According to r2SCAN meta-GGA, Ge2HfZr [Pmc21] has an interband ε2 averaged over 800–2500 nm of 42.
According to r2SCAN meta-GGA, Ag9Ga2Mg [P4/mmm] has a V/N of 17.1 Å³/atom.